Calculations on an O vacancy holding one H (charge 0; as H on metal; the missing O was bonded to 3 In; nearest metals In at 2.0 Å, In at 2.2 Å, In at 2.3 Å, Zn at 3.1 Å and In at 3.1 Å) in amorphous-phase InGaZnO4 with HSE06 on r²SCAN geometries (remark: not checked against measurements; a learned potential made the glass; the structure isn't a minimum in HSE06; it may ionize in a larger cell; this form is never the stable one in HSE06) yield an rms EPR linewidth ΔB_rms (whole pattern, In, Ga and H hyperfine structure) of 273.5 mT, a standard deviation of the complete electron paramagnetic resonance line shape from hyperfine coupling to all indium, gallium and hydrogen nuclei but the single largest contributor of 83.7 mT and a spin delocalization (participation ratio, fraction of the ~170-atom cell) of 0.051.